Calculated properties

At the r2SCAN level, Al (Fm-3m) (under a constant hydrostatic tension of 2 GPa, in tension along [111], other stresses relaxed, stress and strain counted from the hydrostatic state) (remark: past the first instability in r2SCAN) shows a transverse strain ε_⊥ orthogonal to [1-10] and the load under an applied tensile strain of 17.5% of -2.7 %, a transverse strain ε_⊥ orthogonal to [1-10] and the load under an applied tensile strain of 20% of -2.9 %, a transverse strain ε_⊥ orthogonal to [1-10] and the load under an applied tensile strain of 22.5% of -3.1 %, a transverse strain ε_⊥ orthogonal to [1-10] and the load under an applied tensile strain of 25% of -3.2 % and a transverse strain ε_⊥ orthogonal to [1-10] and the load under an applied tensile strain of 27.5% of -3.3 %.